{"formula": "Ti₃HfCN", "sg": "#38", "xc": "vdW-DF", "density of states within about 0.2 eV of the Fermi level [states/eV per atom]": 0.608}
{"formula": "Al₆LuY", "sg": "#187", "xc": "HSE06", "remark": "doubtful", "density of states within about 0.2 eV of the Fermi level [states/eV per atom]": 0.265}
{"formula": "SnRuMg", "sg": "#47", "case": "same cell size and shape as MgRuGa", "xc": "SCAN", "density of states within about 0.2 eV of the Fermi level [states/eV per atom]": 0.354, "mean Fermi velocity [10⁵ m/s]": 8.246}
{"formula": "Pt₂RhSc", "sg": "#123", "case": "ε_[100] = +1%, uniaxial", "xc": "r2SCAN", "density of states within about 0.2 eV of the Fermi level [states/eV per atom]": 0.808, "mean Fermi velocity [10⁵ m/s]": 4.427, "energy relative to the unstrained cell [meV/atom]": 1.007, "uniaxial stress, positive in tension [GPa]": 2.127}
{"formula": "AlCuCo", "sg": "#129", "xc": "LDA (VWN)", "density of states within about 0.2 eV of the Fermi level [states/eV per atom]": 0.772, "spin polarisation near the Fermi level [%]": -55.58, "largest spin moment on one atom [μB]": 1.277}
{"formula": "Al₅Mg", "sg": "#189", "case": "same cell size and shape as MgGa₅", "xc": "HISS", "remark": "doubtful", "density of states within about 0.2 eV of the Fermi level [states/eV per atom]": 0.357}
{"formula": "AlCuPdRh", "sg": "#216", "case": "at p = 3 GPa", "xc": "LDA (VWN)", "density of states within about 0.2 eV of the Fermi level [states/eV per atom]": 0.275, "mean Fermi velocity [10⁵ m/s]": 6.341}
{"formula": "Ta2AuSi", "sg": "P4/mmm", "xc": "rVV10", "density of states within about 0.2 eV of the Fermi level [states/eV per atom]": 0.589, "mean Fermi velocity [10⁵ m/s]": 4.184}
{"formula": "SrMg2Rh", "sg": "R3m", "xc": "WC", "density of states within about 0.2 eV of the Fermi level [states/eV per atom]": 0.487, "mean Fermi velocity [10⁵ m/s]": 5.137}
{"formula": "NiCoHfSi₃", "sg": "#160", "case": "at p = 6 GPa", "xc": "r2SCAN", "density of states within about 0.2 eV of the Fermi level [states/eV per atom]": 0.312}
{"formula": "AuTa₄", "sg": "#69", "case": "(010) plane strained biaxially by -3%", "xc": "v2-sregTM", "density of states within about 0.2 eV of the Fermi level [states/eV per atom]": 0.886}
{"formula": "B1 ZrN", "case": "ε_[001] = +1.2%, uniaxial", "xc": "revTPSS", "density of states within about 0.2 eV of the Fermi level [states/eV per atom]": 0.335, "mean Fermi velocity [10⁵ m/s]": 10.09, "energy relative to the unstrained cell [meV/atom]": 2.652, "uniaxial stress, positive in tension [GPa]": 5.979}